Computed values

HfZrO4 in I41/a by r2SCAN (remark: doubtful: it includes the strain energy of another functional's geometry) → relative energy E$_{rel}$ (reference: Pmmn structure) 2.49 meV/atom
FeNi$_{3}$ in Fm$\bar{3}$m by r2SCAN+rVV10 (remark: doubtful: it includes the strain energy of another functional's geometry) → relative energy E$_{rel}$ (reference: Pmmn structure) 110.0 meV/atom